Calculated properties

We ran MS-B86bl on TaW4 in I4/m, tetragonal and found that its density of states within about 0.2 eV of the Fermi energy is 0.363 states/eV per atom.